Simulation summary

| crystal | space group | case | functional | remark | CBM effective mass [m₀] |
|---|---|---|---|---|---|
| TlCdInCl₆ | P312, No. 149 | - | r²SCAN | doubtful | 0.78 |
| Hg₃ZnS₃Se | P3m1, No. 156 | - | mTASK | - | 0.08 |
| CdZn₃SnO₆ | R3m, No. 160 | - | r²SCAN | - | 0.12 |
| RbMgSbI₆ | P312, No. 149 | - | AM05 | - | 1.51 |
| Ca₈N₂Bi₂TeSe | Amm2, No. 38 | - | r²SCAN | - | 0.33 |
| LiAlSe₂ | P3̄m1, No. 164 | - | LDA (VWN) | - | 0.36 |
| Mg₄PbSiO₈ | P3m1, No. 156 | - | r²SCAN | - | 0.49 |
| CdZn₃S₃Se | R3m, No. 160 | - | SOGGA | - | 0.14 |
| MgZnCd₂S₃Se | Cm, No. 8 | - | PBEsol | - | 0.14 |
| K₃F₂Br | Immm, No. 71 | - | HSE06 | - | 0.47 |
| HfPt2Se6 | R-3 | - | vdW-DF3-opt2 | - | 0.60 |
| Sr₂Zn₂Sb₂O | P6₃/mmc, No. 194 | - | r²SCAN | - | 0.26 |
| Zn₂SnGeO₆ | R3, No. 146 | - | r²SCAN | - | 0.24 |
| Ca₂AlGa₃Te₈ | Pm, No. 6 | - | r²SCAN | - | 0.27 |
| MgGa₂SnAs₄ | I4̄2m, No. 121 | - | r²SCAN | - | 0.06 |
| CsTlIn₂Br₄ | P2/m, No. 10 | - | WC | doubtful | 0.39 |
| ZnGa2Se3S | Cm | - | r²SCAN+D4 | - | 0.17 |
| Hf₃PtS₃Se₅ | P3m1, No. 156 | - | r²SCAN+rVV10 | - | 0.58 |
| Ag₂ScAlO₄ | P6̄m2, No. 187 | 2/2 SL | r²SCAN | - | 0.53 |
| RhSc₂AlS₆ | R3̄, No. 148 | - | LDA | - | 1.24 |
| Ag3Co3SeS5 | Cm | - | r²SCAN+rVV10 | - | 0.41 |
| Cs₃RbTe₄ | Pm, No. 6 | - | r²SCAN | - | 1.08 |
| BeCdSSe | R3m, No. 160 | - | HSE06 | - | 0.20 |
| NaScOsH₆ | F4̄3m, No. 216 | - | HLE16 | - | 2.82 |